{"formula": "trigonal NiPd(11-20)", "sg": "No. 156", "case": "7.9 Å thick", "xc": "WC", "work function [eV]": 4.53}
{"formula": "tetragonal Ag₅Au₄(100)", "sg": "No. 139", "case": "8.6 Å thick", "xc": "DFT-LDA", "work function [eV]": 4.79}
{"formula": "tetragonal ordered NbW₀.₈Mo₀.₂(110)", "sg": "No. 123", "case": "6.8 Å thick", "xc": "DFT (PBEsol)", "work function [eV]": 4.72}
{"formula": "hexagonal Cu₂Ta(11-20)", "sg": "No. 191", "case": "6.3 Å thick", "xc": "DFT (r2SCAN)", "work function [eV]": 4.98}
{"formula": "tetragonal GaNbZr(100)", "sg": "No. 129", "case": "5.7 Å thick", "xc": "DFT (PBEsol)", "work function [eV]": 3.69}
{"formula": "rhombohedral Y₄SeS₂(11-20)", "sg": "No. 166", "case": "9.6 Å thick", "xc": "DFT (PBEsol)", "work function [eV]": 2.88}
{"formula": "MgScPt", "sg": "P-62m", "case": "(10-10) surface, 18.4 Å film", "xc": "HSE03", "work function [eV]": 3.41}
{"formula": "cubic IrZrScMg(110)", "sg": "No. 216", "case": "14.1 Å thick", "xc": "DFT (PBEsol)", "remark": "doubtful: the cells may differ in a second way, such as a distortion that only some of them made, so their differences needn't come from the stated change", "work function [eV]": 3.13}